## Si(110) surface with each topmost Si atom bonded to one H atom, etch step (*Si)(*SiH)SiCl2 + HCl(g) → (*SiH)SiCl3 + *SiH (HCl breaking the Si-Si back bond; once the site has reacted with 1 HCl), 1.25 nm² cell
HSE06-D3(BJ)//r²SCAN+rVV10 with a CCSD(T) cluster correction results
remark: not checked against measurements
pre-reaction adsorption energy (negative = favorable): -0.22 eV
ΔE (separated reactants → product): -1.94 eV

## (101) surface of α-cristobalite SiO₂ with 4.9 F/nm², ligand transfer F* + AlCl(CH3)2 → CH3* + AlFCl(CH3), which hands CH3 to a top Si atom (originally bonded to 3 O and 1 F), 1.63 nm² cell
RPBE//r²SCAN+rVV10 results
remark: not checked against measurements
pre-reaction adsorption energy, negative for a bound state: 0.16 eV
overall reaction energy, separated reactants to separated products: -0.55 eV
energy of the adsorbed product state with respect to the separated reactants: -0.46 eV
product desorption energy: -0.09 eV